First-principles data

β-Si3N4(0001) surface with 6.0 NH2/nm² and 6.0 NH/nm², reaction N-AlCl2* + NH3 + NH3 → N-AlCl(NH2)* + NH3·HCl (co-reactant's ligand exchange; following N-H* + AlCl3 → N-AlCl2* + HCl; the grafted Al is bonded to one N and two NH2 of the surface), 1.50 nm² simulation cell
functional: rev-vdW-DF2//r2SCAN+rVV10
remark: r2SCAN+rVV10 missed its lab check on barriers; other bonds change too; the saddle covers only part of the step
activation energy from an intermediate: 0.51 eV
E_TS relative to separated reactants: -0.35 eV
reverse barrier from an intermediate: 0.66 eV

Si(100)-(2×1), with one Br on each dimer atom, etch step (*Si)2(*SiBr)SiBr + Cl(g) → (*Si)2SiBrCl + *SiBr• (Cl• breaking the Si-Si dimer bond), 1.18 nm² cell
functional: HSE06-D3(BJ)//r2SCAN+rVV10
remark: this method missed its lab check on barriers; a barrierless path may exist; semilocal DFT tends to lower or remove radicals' barriers
forward activation barrier starting from the adsorbed reactant: 0.43 eV
E_b,rev: 1.15 eV

α-cristobalite SiO2(101) surface with 4.9 single silanols/nm², etch step (*O)3SiF + HCl(g) + NH3(g) → (*O)2SiClF + *OH + NH3(g) (HCl breaking the Si-O back bond, with NH3 as the proton's relay), lateral cell size: 1.63 nm²
functional: HSE06-D3(BJ)//r2SCAN+rVV10
remark: r2SCAN+rVV10 missed its lab check on barriers; a higher saddle may lie on the way; a proton is already shared or passed in the adsorbed state; the saddle covers only a later part of the step
E(TS) − E(adsorbed reactants): 2.16 eV

otherwise bare GaAs(110), reaction Cl* + H* → HCl(g) (recombinative desorption) at two bonded surface atoms (Ga-Cl and As-H), 1.35 nm² simulation cell
functional: ωB97M-V//r2SCAN+rVV10
remark: r2SCAN+rVV10 missed its lab check on barriers
ΔE‡: 1.63 eV
energy barrier of the reverse surface reaction, from adsorbed products: 0.66 eV

Cl-terminated Ge(001)-(2×1), reaction P(SiH3)3(g) + Cl* → P(SiH3)2* + SiH3Cl(g) (exchange with a surface group; the two bonds swap partners) at a surface Ge atom, 2.56 nm² simulation cell
functional: HSE06-D3(BJ)//r2SCAN+rVV10
remark: not checked against measurements
surface reaction barrier from the adsorbed reactant, E_act: 0.49 eV
E_TS relative to separated reactants: -0.03 eV
energy barrier of the reverse surface reaction, from adsorbed products: 0.65 eV

hydroxylated wurtzite ZnO(0001) with 5.6 bridging OH/nm², reaction O-SnI3* + H2O → O-SnI2(OH)* + HI (co-reactant's ligand exchange; following O-H* + SnI4 → O-SnI3* + HI; the grafted Sn is bonded to two O of the surface; one surface proton has also moved), 1.08 nm² simulation cell
functional: rev-vdW-DF2//r2SCAN+rVV10
remark: r2SCAN+rVV10 missed its lab check on barriers; other bonds change too; the barrier may be largely the molecule's release from another site; the polar slab has an unscreened field; the saddle may be that of another motion
surface reaction barrier from the adsorbed reactant, E_act: 2.69 eV
E_TS relative to separated reactants: 1.48 eV
energy barrier of the reverse surface reaction, from adsorbed products: 0.66 eV

unpassivated MgO(100) surface, ligand transfer O* + COF2 → O-COF* + F*, which hands F to a top Mg atom (originally bonded to 5 O), in-plane supercell area: 1.41 nm2
functional: r2SCAN+rVV10
remark: not checked against measurements; a lower path may exist; the saddle may be that of another motion
forward activation barrier starting from the adsorbed reactant: 0.72 eV
transition state energy with respect to the separated reactants: -0.80 eV
E_b,rev: 0.01 eV

otherwise clean germanium (001)-(2×1) surface, reaction Br* + H* → HBr(g) (recombinative desorption) at facing atoms of two dimer rows (Ge-Br and Sn-H), 2.56 nm² simulation cell
functional: RPBE//r2SCAN+rVV10
remark: r2SCAN+rVV10 missed its lab check on barriers
ΔE‡: 0.80 eV
energy barrier of the reverse surface reaction, from adsorbed products: 0.03 eV
overall barrier height, largest energy difference between any state and a later, higher one, counting desorption: 0.80 eV

otherwise clean AlN(10-10), reaction Ga(CH3)3(g) + NH2* → NH(Ga(CH3)2)* + CH4(g) (exchange with a surface group; the two bonds swap partners) at a surface Al atom, a neighbouring N bears H, 1.23 nm² cell
functional: HSE06-D3(BJ)//r2SCAN+rVV10
remark: not checked against measurements; other bonds change too; the reference surface relaxed to a lower form; the surface rearranged as it relaxed
activation energy from an intermediate: 1.85 eV
E_TS relative to separated reactants: -1.45 eV
reverse barrier from an intermediate: 1.79 eV

bare SrO-terminated tetragonal SrTiO3(001), etch step ClF3(g) → ClF2 (on 3 Sr) + F (on 2 Sr) (ClF3 breaking its Cl-F bond), in-plane supercell area: 1.21 nm2
functional: r2SCAN+rVV10
remark: not checked against measurements; a spin crossing wasn't calculated; no saddle was found
activation barrier relative to the initial state: 0.00 eV

Cl-terminated Si0.5Ge0.5(100)-(2×1) with one Cl per dimer atom, etch step H(g) → H (on the site's neighbour Si), with none of the surface's bonds parted (the first reaction of H• near the Si-Si back bond of (*Si)2SiCl2; once the site has reacted with 1 Cl2), near the site: one Si that starts bonded to Si at 2.33, Si at 2.35, Si at 2.35 and Ge at 2.41 Å, 1.22 nm² cell
functional: RPBE//r2SCAN+rVV10
remark: r2SCAN+rVV10 missed its lab check on barriers; another bond may react more easily; includes the strain of a crowded layer; one random arrangement of the alloy; semilocal DFT tends to lower or remove radicals' barriers; the saddle may be that of another motion
E(TS) − E(adsorbed reactants): 0.24 eV
TS energy relative to isolated reactants: 0.31 eV
E_a (reverse): 0.97 eV
E_a,overall (largest value of later-state energy minus earlier-state energy): 0.31 eV

chlorinated α-Al2O3(0001) with 5.1 terminal Cl and 5.1 bridging OH per nm², reaction O-H* + Si2Cl6 → O-Si(SiCl3)Cl2* + HCl (first ligand exchange; SiCl3 = trichlorosilyl), computational cell spanning 1.37 nm^2
functional: RPBE//r2SCAN+rVV10
remark: r2SCAN+rVV10 missed its lab check on barriers
E(TS) − E(adsorbed reactants): 4.15 eV
TS energy relative to isolated reactants: 4.45 eV
reverse energy barrier from the product state before desorption: 0.89 eV
largest energy rise from any state to any later state along the reaction coordinate, including product desorption: 4.45 eV

clean monoclinic WO3(001) surface, etch step CH2F2(g) → CH2F (on 1 O) + F (on 1 W) (CH2F2 breaking its C-F bond), in-plane supercell area: 1.08 nm2
functional: HSE06-D3(BJ)//r2SCAN+rVV10
remark: not checked against measurements
forward activation barrier starting from the adsorbed reactant: 1.83 eV
transition state energy with respect to the separated reactants: 1.35 eV
E_b,rev: 1.54 eV
overall barrier height, max(E_j − E_i) for state j after state i: 1.83 eV

H-terminated C(001)-2×1 diamond, reaction NH2(g) + H* → NH3(g) (abstraction by a radical) at a surface C atom, 1.01 nm² simulation cell
functional: HSE06-D3(BJ)//r2SCAN+rVV10 with a ωB97M-V cluster correction
remark: r2SCAN+rVV10 missed its lab check on barriers
surface reaction barrier from the adsorbed reactant, E_act: 0.41 eV
E_TS relative to separated reactants: 0.29 eV
energy barrier of the reverse surface reaction, from adsorbed products: 0.65 eV
overall barrier height, largest energy difference between any state and a later, higher one, counting desorption: 0.41 eV

bare Ge(001)-2×1 surface, reaction S (adatom) + Ge (top layer) → S (top layer) + Ge (adatom) (an adatom's exchange into the top layer), 2.56 nm² simulation cell
functional: RPBE//r2SCAN+rVV10
remark: not checked against measurements
ΔE‡: 0.98 eV
reverse barrier from an intermediate: 0.68 eV

H-covered, 2×2-reconstructed In0.5Ga0.5P(001) surface, reaction SiH4(g) + H* → SiH3* + H2(g) (exchange with a surface group; the molecule's H atom bonds to the surface group's H atom, and the rest of the molecule stays on the surface) at a surface P atom, each dimer carrying one hydrogen atom, supercell area 1.28 nm²
functional: ωB97M-V//r2SCAN+rVV10
remark: not checked against measurements; one random arrangement of the alloy
surface reaction barrier from the adsorbed reactant, E_act: 1.79 eV
E_TS relative to separated reactants: 1.44 eV
overall barrier height, largest energy difference between any state and a later, higher one, counting desorption: 1.79 eV